rhombohedral LaAgO2 [R-3m] was studied in r2SCAN, where its silver electric field gradient (Vzz) equals -22.0 ×10²¹ V/m², its EFG asymmetry (Ag) equals 0.00, its lanthanum electric field gradient (Vzz) equals 24.8 ×10²¹ V/m², its EFG asymmetry (La) equals 0.00, its size of the La NMR quadrupolar coupling CQ equals 123 MHz and its frequency of the uppermost La NQR line equals 26.4 MHz.
tetragonal In4BiTe2 [I4_1/amd] was studied in r²SCAN+rVV10, where its bare conduction-electron plasma energy Ep equals 3.48 eV, its ħω of the lowest plasmon equals 13.11 eV, its solar-weighted absorptance of an optically thick sample equals 41 %, its VLT (10 nm film) equals 21 %, its energy width ΔE of the hyperbolic window equals 0.00 eV and its average interband ε₂ between 800 and 2500 nm equals 32.